| Compound | Symmetry | Case | Method | Remark | Substitution energy [eV] |
|---|---|---|---|---|---|
| Ba2Cd | I4/mmm, #139 | Al substituting for Cd (Al_Cd), 1/9 substitution | DFT-PBEsol | - | 0.37 |
| Sn3Si5C3Ge5 | Pm, #6 | P substituting for Ge (P_Ge) (site 1 of 5), 1/10 substitution | r2SCAN+SOC | doubtful: it includes the strain energy of another functional's geometry | -0.17 |
| ordered Cd0.25Hg0.75Te | P-4m2, #115 | Ga substituting for Hg (Ga_Hg) (site 2 of 2), 1/12 substitution | DFT-PBEsol | - | 0.19 |
| BaSi2 (barium disilicide) | P6/mmm, #191 | Rb substituting for Ba (Rb_Ba), 1/12 substitution | SevenNet-0 (machine-learned potential) | - | 1.31 |
| In3AlP2Sb2 | P1 | Si substituting for Al (next to 3 P and 1 Sb), 1 in 4 | DFT-PBEsol | doubtful: it includes the strain energy of another functional's geometry | 1.34 |
| Fe6CoGe | P4/mmm, #123 | Ga substituting for Co (Ga_Co), 1/4 substitution | MACE-MPA-0 (machine-learned potential) | - | -0.56 |
| TaSi4C5 | P3m1, #156 | Sb substituting for Ta (Sb_Ta), 1/4 substitution | DFT-PBEsol | - | 2.99 |
| VCo3 | Pm-3m | Zn substituting for V, 1 in 8 | optPBE-vdW | doubtful: it includes the strain energy of another functional's geometry | 1.37 |
| Cd2GeAs4 | Pnma, #62 | Al substituting for Ge (Al_Ge), 1/4 substitution | SevenNet-l3i5 (machine-learned potential) | - | -0.52 |
| MgHgZn2Te4 | I-4 | B substituting for Zn (site 1 of 2), 1 in 8 | r2SCAN+rVV10 | doubtful | 2.98 |
| Ge3Se2Te | P3m1, #156 | S substituting for Se (S_Se) (site 2 of 2), 1/8 substitution | rVV10 | - | -0.18 |
| B1 zinc oxide | - | Ag substituting for Zn (Ag_Zn), 1/16 substitution | r2SCAN+rVV10 | - | 3.73 |
| Lu2Si2O7 | C2/m | Se substituting for O (site 3 of 3), 1 in 28 | SevenNet-l3i5+D3(BJ) (machine-learned potential) | - | 5.29 |
| HfSn2Pt2S10 | P3m1, #156 | Sb substituting for Sn (Sb_Sn) (site 1 of 2), 1/6 substitution | r2SCAN+rVV10 | - | 1.26 |
| SrCa2Ga2 | I4/mmm, #139 | Ba substituting for Sr (Ba_Sr), 1/5 substitution | DFT-PBEsol | - | -0.02 |
| AlB2-type hafnium diboride | P6/mmm, #191 | Ir substituting for Hf (Ir_Hf), 1/8 substitution | PET-OMat-S (machine-learned potential) | - | 4.54 |
| Sc2CdSe4 | I4_1/amd, #141 | Pb substituting for Sc (Pb_Sc), 1/8 substitution | MACE-MPA-0 (machine-learned potential) | - | 3.56 |
| tetragonal silicon disulfide | I-42d, #122 | Bi substituting for Si (Bi_Si), 1/16 substitution | DFT-PBEsol | - | 2.69 |
| L12 Ni3Fe | Pm-3m, #221 | Cd substituting for Ni (Cd_Ni), 1/24 substitution | DFT-r2SCAN | doubtful: it includes the strain energy of another functional's geometry | 1.56 |
| NbIr3 | Pm-3m, #221 | Re substituting for Nb (Re_Nb), 1/8 substitution | DFT-PBEsol | - | 2.22 |
| HfRuPtSi2 | I-4m2 | Co substituting for Pt, 1 in 5 | DFT-PBEsol | - | 0.09 |
| Ag4InBi | F-43m, #216 | Cd substituting for In (Cd_In), 1/4 substitution | PET-OMat-S (machine-learned potential) | - | 0.05 |
| TaTe2Br2 | C2/m, #12 | As substituting for Te (As_Te) (4-fold site), 1/16 substitution | HSE06+D3(BJ) | doubtful: it includes the strain energy of another functional's geometry | 0.34 |
| AuSnSbTe3 | P2_1/m, #11 | Br substituting for Te (Br_Te) (next to 3 Au, 1 Sb and 2 Sn), 1/12 substitution | SCAN+rVV10 | doubtful: it includes the strain energy of another functional's geometry | -0.87 |
| Ba2SrTeO6 | R-3, #148 | Y substituting for Ba (Y_Ba), 1/8 substitution | WC | doubtful: it includes the strain energy of another functional's geometry | 0.35 |
| Ga3AlN3P | Pm | As substituting for N (site 1 of 3), 1 in 12 | OFR2 | doubtful: it includes the strain energy of another functional's geometry | 2.26 |
| PtAuAgZn | P4mm, #99 | Fe substituting for Pt (Fe_Pt), 1/8 substitution | MACE-MPA-0 (machine-learned potential) | - | 1.16 |
| V2Pt9Au | P4/mmm | Co substituting for Pt (site 4 of 4), 1 in 18 | r2SCAN+rVV10 | doubtful: it includes the strain energy of another functional's geometry | 0.37 |
| FeNbGe2 | P4/nmm, #129 | Mo substituting for Nb (Mo_Nb), 1/8 substitution | r2SCAN+rVV10 | doubtful: it includes the strain energy of another functional's geometry | 1.14 |
| Ta2Cr | I4/mmm, #139 | Sb substituting for Cr (Sb_Cr), 1/9 substitution | SevenNet-0 (machine-learned potential) | - | 0.46 |
| SrYCuS3 | Cmcm, #63 | Cd substituting for Y (Cd_Y), 1/6 substitution | SevenNet-0 (machine-learned potential) | - | 4.39 |
| In2GaTe2Se | C2, #5 | S substituting for Se (S_Se), 1/5 substitution | DFT-r2SCAN | - | 0.07 |